* LaYO3 [P-3m1], +0.5% biaxial strain in the (10-10) plane: r²SCAN E(ε) − E(0) 0.231 meV/atom, mean in-plane stress σ$_{∥}$ (positive = tensile) 0.492 GPa
* RuIrGeSi [P4mm]: GGA-PBEsol D(E) averaged from about 0.2 eV below to about 0.2 eV above E$_{F}$ 0.467 states/eV per atom, isotropically averaged Drude plasma energy 5.833 eV, ω$_{p}$ (basal plane) 6.069 eV, c-axis unscreened plasma energy 5.332 eV, orientation-averaged ρλ product 10.23 10⁻¹⁶ Ω m², resistivity–mean free path product in the basal plane 10.33 10⁻¹⁶ Ω m²
* GaAlP$_{2}$ [R3m], on the lattice of GaAlAs2: GGA-PBEsol mean nearest-neighbour distance 2.454 Å, mean bond length between the P site and its 4 nearest neighbours 2.456 Å
* LiV$_{2}$P$_{2}$O$_{8}$ [P2$_{1}$]: PBE+U magnetic moment per atom 0.39 Bohr magnetons per atom